First-principles data

HSE06+rVV10 on r²SCAN+rVV10 geometries run on single Ca atom on suspended 1H-MoS2 monolayer with three S-column vacancies surrounding a single ring (remark: not checked against measurements) finished: barrier to pass through the sheet from where it lands = 2.95 eV